* free pair of neutral titanium and zinc atoms, lowest electronic state found, head-on collision, by centre-of-mass energy: scalar-relativistic ωB97M-V (remark: not checked against measurements) distance of closest approach at 1 eV 2.184 Å, distance of closest approach at 3 eV 1.890 Å, distance of closest approach at 10 eV 1.551 Å, distance of closest approach at 30 eV 1.253 Å, distance of closest approach at 100 eV 0.967 Å, distance of closest approach at 300 eV 0.728 Å
* an isolated pair of neutral Se and Mo atoms, lowest electronic state found, head-on collision, by centre-of-mass energy: scalar-relativistic CCSD(T) (remark: not checked against measurements) distance of closest approach at 3000 eV 0.4517 Å
* free pair of neutral manganese and osmium atoms, lowest electronic state found, head-on collision, by centre-of-mass energy: scalar-relativistic ωB97M-V (remark: not checked against measurements) distance of closest approach at 300 eV 0.847 Å, distance of closest approach at 1000 eV 0.640 Å, distance of closest approach at 3000 eV 0.4629 Å
* free pair of neutral silicon and bismuth atoms, lowest electronic state found, head-on collision, by centre-of-mass energy: scalar-relativistic MP2 (remark: not checked against measurements) distance of closest approach at 300 eV 0.843 Å, distance of closest approach at 1000 eV 0.597 Å